[r²SCAN] a-InGaZnO4, 24 Zn atoms, defect-free, quenched sample 3 (remark: not checked against measurements; a learned potential made the glass): standard deviation over atoms of the initial-state Zn 1s shift = 0.24 eV, lowest initial-state Zn 1s binding-energy shift (relative to their mean) = -0.54 eV, highest initial-state Zn 1s binding-energy shift (relative to their mean) = 0.46 eV
[r²SCAN+rVV10] α-cristobalite SiO2(101) surface with 4.9 single silanol groups per nm², C atom (in a molecule with no bond to the surface; bonded to H, O and C) of intact adsorbed butanal, coverage 0.61 per nm² (remark: at best metastable, as a reacted form is lower): bond length C-H = 1.10 Å, bond length C-O = 1.22 Å, bond length C-C = 1.49 Å, height above the adsorbate-free surface's top heavy atom = 1.6 Å
[DD-r²SCAN] Si, sulfur–nickel complex (S_{Si}–Ni_{i}), net spin 0 μB at charge +2 and 1 μB at charge +1: transition level above valence band (+2/+1) = 0.41 eV, transition level below conduction band (+2/+1) = 0.74 eV
[rev-vdW-DF2//r²SCAN+rVV10] amorphous HfO2 with 6.7 OH per nm², reaction C3H9OSi* + H2O → C3H10OSi + OH* at a full inhibitor layer of hexamethyldisilazane (bound by SiMe3(NHSiMe3) + H* → SiC3H9* + SiC3H11N; 2.5 per nm²), 1.19 nm² cell (remark: r2SCAN+rVV10 missed its lab check on layers' densities and losses; one patch of a glass that a learned potential made): activation barrier (from the adsorbed state) = 0.99 eV, transition-state energy (relative to the separated reactants) = 0.14 eV, reaction energy (from the separated reactants to the adsorbed products) = -0.17 eV, reaction energy (from the separated reactants to the separated products) = 0.45 eV, desorption energy of the gaseous product = 0.61 eV
[transition-state theory on r²SCAN+rVV10] bare Ru(0001) surface, reaction AlH3(NMe3) → AlH2(NMe3)* + H* (AlH3(NMe3) = trihydrido(trimethylamine)aluminium) at a full inhibitor layer of aniline (bound by aniline → C6H6N* + ½ H2; 1.9 per nm²), less one molecule per cell,, 1.57 nm² cell, gas at 10 Pa (remark: not checked against measurements; with estimated vibrations): Arrhenius activation energy of the reaction from the adsorbed state (250 °C) = 0.16 eV, log10 of the prefactor of the reaction from the adsorbed state in s⁻¹ (250 °C) = 13.1, log10 of the rate constant of the reaction from the adsorbed state in s⁻¹ (250 °C) = 11.6, log10 of the reaction probability per collision (250 °C) = 0.0